First-principles data

surface-hydroxylated (0001) α-Al2O3 (areal density of bridging OH = 15.3 nm⁻²), Mg atom (bonded to 3 O of the surface) of the adsorbed product of the step O-H* + O-Mg(C5H5)* → (O)2Mg* + CpH (earlier: MgCp2 binds at O-H and loses Cp as CpH), θ = 0.73 nm⁻² | HSE06 ΔSCF on r2SCAN+rVV10 geometries (remark: its lab check passed, but had no case like this; its calibration, in a metal, may not carry over; the product may have lower forms) | core-level Mg 2p3/2 binding energy (from the vacuum level of the adsorbate-free surface, calibrated to one measured line): 54.07 eV
clean MgO(100) surface, surface Mg atom (bonded to 5 O, and to F of the adsorbate; 0.2 Å above the adsorbate-free surface's top heavy atom; one of 2 alike) beside reacted NF3 (split into FN (on Mg and O) and 2 × F (on Mg)), θ = 0.71 nm⁻² | HSE06 ΔSCF on r2SCAN+rVV10 geometries (remark: its lab check passed, but had no case like this; its calibration, in a metal, may not carry over; other products may be lower) | core-level Mg 2p3/2 binding energy (from the vacuum level of the adsorbate-free surface, calibrated to one measured line): 53.77 eV